DFT results

Y impurity at the bcc-Mo Σ13(431)[-111] STGB, solute coverage of one atom per 1.01 nm² | r²SCAN (remark: not checked against measurements) | E(solute at its as-cleaved free-surface site) − E(solute on a substitutional site in bulk Mo): -2.71 eV
Au at the coincidence-site interface joining Mo(110) to TiN(001), areal solute density 1/0.84 nm⁻², commensurate 12:10 surface cells, θ = 26.2°, ε(TiN) = -1.9%, -4.1% | r²SCAN (remark: not checked against measurements; an idealized interface, with no sites tried inside the TiN; the fracture surfaces are metastable) | ΔE_seg^s, bulk Mo substitutional site → Mo fracture surface (negative if segregation is favored): -2.46 eV